Simulation summary

According to PBEsol ΔSCF on r²SCAN+rVV10 geometries, a P atom (bonded to 3 H, and to Hf of the surface) of intact adsorbed PH3 on clean (001)-oriented monoclinic HfO2 surface (0.95 nm⁻² coverage) (remark: not checked against measurements; the surface is metastable, as it has a lower form) has a P 2p3/2 XPS peak shift in binding energy, referenced to P with 3 bonded H neighbours in PH3 vapour of -0.12 eV.